First-principles data

Pr6Zn5 (I4/mmm, #139) (elements: metals) was studied in DFT-r2SCAN, where its lowest antisite pair formation energy equals 1.01 eV.

Ba2Mn2As2O (C2/m, #12) was studied in DFT-r2SCAN (remark: another defect is cheaper), where its lowest antisite pair formation energy equals 4.65 eV.

Ag2InGaTe4 (I-4, #82) was studied in r2SCAN+rVV10, where its lowest antisite pair formation energy equals 0.04 eV.

Sr2Ni9Ga (Cmmm, #65) was studied in DFT-r2SCAN, where its lowest antisite pair formation energy equals 0.00 eV.